DFT results

When Cu1 Pt1 W2 [P4/mmm] is calculated with hybrid DFT (HSE06) (remark: doubtful), the DOS within ~0.2 eV of E_F is 0.670 states/eV per atom and the average Fermi velocity is 4.375 10⁵ m/s.

We ran DFT (PBEsol) on Cu1 Mg5 Y1 [P4/mmm] and found that its DOS within ~0.2 eV of E_F is 0.642 states/eV per atom, its modulus of rigidity (Hill average) is 21.68 GPa, its Hill-averaged Young's modulus is 56.11 GPa, its C11 is 59.07 GPa, its C12 is 43.92 GPa and its C13 is 32.48 GPa.

When Ag1 Sc2 Zr2 [I4/mmm] is calculated with hybrid DFT (HSE06), the DOS within ~0.2 eV of E_F is 1.032 states/eV per atom.

When Ga3NPSb [P3m1] is calculated with WC (remark: doubtful), the DOS within ~0.2 eV of E_F is 0.208 states/eV per atom.

We ran DFT (r2SCAN) on TaNiSb [P63/mmc] (remark: doubtful) and found that its DOS within ~0.2 eV of E_F is 0.678 states/eV per atom and its Drude ħω_p (c-axis component) is 3.350 eV.

When Ag3 As1 Se4 [P-43m] ((111)-plane biaxial strain: -1.6%) is calculated with DFT (r2SCAN), the DOS within ~0.2 eV of E_F is 0.356 states/eV per atom, the ΔE vs. the undeformed cell is 2.722 meV/atom and the average in-plane stress (tensile positive) is -1.028 GPa.

We ran MS-B86bl on Ca2 La1 Ru1 Sr1 [P4/mmm] and found that its DOS within ~0.2 eV of E_F is 0.889 states/eV per atom.

When Ga6 Hf1 Y1 [P4/mmm] is calculated with DFT (PBEsol) (remark: doubtful), the DOS within ~0.2 eV of E_F is 0.270 states/eV per atom.